{"formula": "TiAl3-type VPd3", "xc": "PBEsol", "remark": "not the ground state", "magnetic moment [μ_B/atom]": 0.09}
{"formula": "LiPbBr3", "sg": "P21/m", "case": "Cu substituting for Pb, 1 in 6", "xc": "PBEsol", "remark": "doubtful: it relaxed to a cell whose proportions differ from the given one's by over 8%", "substitution energy E_sub [eV]": 2.28}
{"formula": "tungsten gallium selenide (WGaSe4)", "sg": "#12", "xc": "r²SCAN", "Hill shear modulus [GPa]": 28.05, "Young's modulus (Voigt–Reuss–Hill average) [GPa]": 72.27, "VRH Poisson's ratio": 0.288, "longitudinal sound velocity vl (polycrystalline) [km/s]": 3.625, "transverse sound velocity vt of the polycrystalline aggregate [km/s]": 1.977, "Debye temperature derived from elastic moduli [K]": 234.4}
{"formula": "titanium molybdenum silicide (TiMoSi4)", "sg": "#12", "case": "(0 0 1) slab, t_film = 21.2 Å", "xc": "r2SCAN+SOC", "vacuum work function [eV]": 4.37}
{"formula": "intermetallic AuIn3", "case": "thin film exposing the (100) face, t ≈ 10 Å, outermost In atoms replaced with Ag", "xc": "HISS+SOC", "remark": "doubtful: the cells may differ in a second way, such as a distortion that only some of them made, so their differences needn't come from the stated change", "density of states N(E) averaged over approximately EF ± 0.2 eV [states/eV per atom]": 0.405}
{"formula": "Zn2HfO4", "sg": "Imma", "case": "neutral Hf vacancy, 28-atom cell, from the pure elements", "xc": "LDA", "remark": "doubtful: it includes the strain energy of another functional's geometry", "E_form [eV]": 15.77}
{"formula": "ordered NaNbSe1.5S0.5", "sg": "#156", "case": "(11-20) slab, t_film = 5.2 Å", "xc": "HISS", "calculated energy band gap [eV]": 0.99}
{"formula": "indium niobium oxide (InNbO4)", "sg": "#13", "case": "Er_{Nb} center, 1 in every 4 substituted", "xc": "PBEsol", "M_tot per cell [μ_B]": 5, "largest local spin magnetic moment μ_spin [μ_B]": 3.127}
{"formula": "TaW2Mo", "sg": "Fm-3m", "case": "(110) surface, 9.0 Å film", "xc": "PBEsol", "remark": "doubtful", "density of states N(E) averaged over approximately EF ± 0.2 eV [states/eV per atom]": 0.688}
{"formula": "intermetallic SrTiSn3", "sg": "#194", "xc": "PBEsol", "remark": "without LO-TO splitting", "highest phonon wavenumber at q = 0 (without LO–TO splitting) [cm⁻¹]": 252}
{"formula": "titanium rhodium phosphide (TiRhP)", "sg": "#189", "case": "(10-10) slab, t_film = 10.8 Å", "xc": "MS-PBEl", "density of states N(E) averaged over approximately EF ± 0.2 eV [states/eV per atom]": 0.902}
{"formula": "ordered K0.5Rb0.5AgO2", "sg": "#38", "xc": "PBEsol", "transverse sound velocity vt of the polycrystalline aggregate [km/s]": 1.815, "Debye temperature derived from elastic moduli [K]": 222.8}
{"formula": "intermetallic Ti4Ta4W3", "sg": "#12", "case": "(1 1 0) slab, t_film = 8.9 Å", "xc": "r²SCAN", "vacuum work function [eV]": 4.35}
{"formula": "intermetallic Ba4Ag2Ga", "sg": "#166", "case": "Pb_{Ag} center, 1 in every 8 substituted", "xc": "r2SCAN+SOC", "remark": "doubtful: it includes the strain energy of another functional's geometry", "substitution energy E_sub [eV]": -1.04}
{"formula": "ordered LaPd2In0.5Al1.5", "sg": "#21", "xc": "r²SCAN", "a-axis length [Å]": 6.196, "cell length b [Å]": 6.523, "c-axis lattice parameter [Å]": 10.13}
{"formula": "intermetallic AuInSn", "sg": "#216", "case": "(1 1 0) slab, t_film = 7.0 Å", "xc": "r²SCAN", "vacuum work function [eV]": 4.36}